Simulation summary

surface reaction SiIN(C(CH3)(NCH3))(CH3)(ads) → Me-amd(ads) + SiI(ads) on CoSi2(111) (Si termination), Me-amd: N,N'-dimethylacetamidinate by harmonic transition-state theory on rev-vdW-DF2 (remark: this method missed its lab check on barriers) → log10 of the forward rate constant in s⁻¹ (200 °C) 1.8, log10 of the forward rate constant in s⁻¹ (300 °C) 3.7, log10 of the forward rate constant in s⁻¹ (400 °C) 5.0, log10 of the backward rate constant in s⁻¹ (300 °C, per site at unit coverages) 5.0